Calculated properties

| Formula | Space group | Theory | Calculated widest gap near the Fermi level [eV] | Calculated gap between filled and empty levels [eV] |
|---|---|---|---|---|
| Cs2 Ge1 P2 | Ibam, No. 72 | HSE06 | 1.955 | 1.955 |